DFT results

Q: What does rev-vdW-DF2 give for an ordered monolayer of the alkyne C10H18 (R-C≡CH → RCC* + ½ H2, R = octyl) on clean Co(0001) single-crystal surface (3.81 molecules/nm², 1 per cell) (remark: not checked against measurements; uncertain by about 0.2 μB)?
A: The adsorption-induced change in the spin magnetic moment of the ferromagnetic slab is -1.8 μB per molecule.